compound & space group & system & theory & remark & result \\
\hline
MoSi2 & I4/mmm & Be migration by the interstitial mechanism & DFT-r2SCAN & not checked against measurements & activation energy for migration within the (001) plane 3.13 eV; barrier to long-range 3D migration 3.15 eV \\
hexagonal TaN & P$\bar{6}$2m & cadmium interstitial migration & optB86b-vdW on r²SCAN geometries & not checked against measurements & diffusion barrier along [001] 2.61 eV; barrier to long-range 3D migration 2.90 eV; E$_{int}$ − E$_{min}$, with E$_{int}$ for the true interstitial and E$_{min}$ for the lowest-energy form, on a host site 0.09 eV; direct interstitial hopping barrier (no intermediate substitutional configuration) 2.52 eV \\
orthorhombic TiSi & Pnma & vanadium interstitial migration, lattice constants b < c < a & DFT-r2SCAN & not checked against measurements & diffusion barrier along [010] 0.48 eV; barrier to long-range 3D migration 0.69 eV; transition-state solution energy of V, highest saddle, vs. elemental bulk V 5.03 eV \\
hexagonal Hf & P6$_{3}$/mmc & iron interstitial migration & optB86b-vdW on r²SCAN geometries & not checked against measurements; activation energies built on it missed their lab check & diffusion barrier along [001] 0.19 eV; barrier to long-range 3D migration 0.38 eV \\